Calculated properties

compound  case  theory  remark  result
clean (111) surface of copper  Cl atom (in C3H7Cl2Si; bonded to Si) of reacted Si(nPr)Cl3 (split into C3H7Cl2Si (on Cu) and Cl (on Cu)), coverage 1.14 per nm²  PBEsol ΔSCF on r²SCAN+rVV10 geometries  its lab check passed, but had no case like this; other products may be lower  binding energy of the Cl 2p3/2 photoemission line (zero at the Fermi level, calibrated using one measured line) 198.92 eV
one Y atom on a substrate-free GaS single layer with an isolated S vacancy in the uppermost S plane  -  r²SCAN+rVV10  this method missed its lab check; may not be converged; a lower state that displaces an atom of the sheet isn't counted  adsorption energy at the most stable site, relative to the isolated atom (positive = bound) 4.20 eV; most favorable site energy measured from bulk yttrium 0.14 eV; most favourable site energy, adatom on the perfect sheet taken as zero -2.49 eV
Rh(cod) adsorbed on Rh(111)  cod: 1,5-cyclooctadiene  r²SCAN+rVV10//rev-vdW-DF2  the same calculation in rev-vdW-DF2 missed its lab check; the slab's lower magnetic state isn't used  formation energy referenced to solid Rh and gas-phase CH₄ and H₂ 7.48 eV
beta-SiC  Ca at the C position, charge +3, 1 unpaired electron, Ca relaxed off the site, no free-carrier scattering, 1e20 defects/cm³  HSE06 (partly with r²SCAN force constants) + T-matrix and Boltzmann transport  the same calculation in r2SCAN missed its lab check on dopants that give free carriers; the defect's scattering is probably a little low; leaves out scattering by the defect's spin or reorientation; from a small supercell, whose images affect the defect strongly  average inverse phonon lifetime due to defects at 2 THz 4.8 ns⁻¹; average inverse phonon lifetime due to defects at 3 THz 74 ns⁻¹; average inverse phonon lifetime due to defects at 4 THz 31 ns⁻¹; average inverse phonon lifetime due to defects at 6 THz 150 ns⁻¹; average inverse phonon lifetime due to defects at 8 THz 200 ns⁻¹; average inverse phonon lifetime due to defects at 12 THz 200 ns⁻¹
freestanding ZrO₂ membrane with (110) faces and 6 cation layers, derived from the tetragonal P42/nmc polymorph  indexed on a 3.6 × 3.6 × 5.2 Å cell, with 2 H2O taken up on each face per 26 Å² cell  HSE06 on r²SCAN+rVV10 geometries  not checked against measurements; sensitive to the arrangement of H; the k-mesh can miss a band edge  average bulk-based EA of the two surfaces 1.12 eV
thermal ALD of Ru on Ru(0001) from Ru(EtCp)(dmpd), then O2, then NH3  doses: 10 Pa for 2 s then 100 Pa for 10 s then 100 Pa for 10 s, with 5 s purges, dmpd: 2,4-dimethylpentadienyl  a mean-field microkinetic model on r²SCAN+rVV10//rev-vdW-DF2 (worse than guessing on published processes)  this model missed its lab check; the model has no sink for the precursor's carbon, so any that stays limits growth; self-limited growth, with solid RuO2 favoured  net growth per cycle of ruthenium at a deposition temperature of 300 °C 1.3 atoms/nm²
a shorted capacitor of wurtzite Zn0.67Mg0.33O (0001) between Nb-ended NbN(111) electrodes  8 cation planes thick, ordered alloy with zigzag chains of the rarer cation, rock-salt NbN strained to fit the film, single domain  RPBE on r²SCAN+rVV10 geometries  the same calculation in HSE06 missed its lab check; an interface reacted; carriers spilled into the film in r2SCAN+rVV10, so barriers and fields reflect a pinned band edge, not the interface  Schottky barrier for electrons ΦBn (P away from the contact) -0.12 eV; Schottky barrier for electrons ΦBn (P toward the contact) -0.80 eV; hole injection barrier at the electrode from which the polarization points away 1.98 eV; φBp at the interface where P points from the film into the electrode 2.65 eV
anation of [ZnCl₃(H₂O)]⁻ by Cl⁻ to [ZnCl₄]²⁻ in aqueous media (leaving group H₂O)  -  PBE0-D3(BJ)/SMD//B3LYP-D4 with 12 explicit outer waters  the same calculation in ωB97M-V/SMD missed its lab check; the method's mean absolute error on like measurements is 2.2 log units  decadic logarithm of the complexation constant at 25 °C -1.6
bare W(100) slab  one impact of a neutral 8 eV He atom, incident along the normal, on a line that passes 1.65 Å from W at the top and 1.80 Å from W at the top, slab at 0 K  r²SCAN molecular dynamics  not checked against measurements; one trajectory, not a mean  no. of slab bonds still broken at the end 0.00
amorphous InGaO_x (In/Ga = 1/1)  In atom (neighbours O at 1.99, 2.05, 2.07 and 2.13 Å; nearest metal In at 3.17 Å; 3.59 Å from the defect) at an O vacancy holding one H (charge 0; as H on metal; the missing O was bonded to 3 In; nearest metals In at 1.9 Å, In at 2.1 Å, Ga at 3.2 Å, In at 3.3 Å and In at 3.5 Å)  HSE06 on r²SCAN geometries  a learned potential made the glass; it may ionize in a larger cell; this form is never the stable one in HSE06  Ns↑ − Ns↓ in the atom's PAW sphere 0.002 electrons; p-projected spin density integrated over the atomic PAW sphere 0.001 electrons; l = 2 spin population in the atom's PAW augmentation sphere 0.000 electrons
gas-phase protolysis Rh(acac)3 + HI → Rh(acac)2I + Hacac  Hacac: acetylacetone (enol), acac: acetylacetonate  ωB97X-D3(BJ)  -  298 K reaction entropy at 1 bar 52.2 J/(mol K); zero-point energy correction to the reaction enthalpy 11.1 kJ mol⁻¹
free pair of neutral manganese and iron atoms  lowest electronic state found, spin-unrestricted  scalar-relativistic r²SCAN  -  ⟨S**2⟩ at r = 0.2 Å 1.36; ⟨S**2⟩ at r = 0.25 Å 1.38; ⟨S**2⟩ at r = 0.3 Å 0.76; ⟨S**2⟩ at r = 0.35 Å 0.77; ⟨S**2⟩ at r = 0.4 Å 0.76; ⟨S**2⟩ at r = 0.45 Å 0.77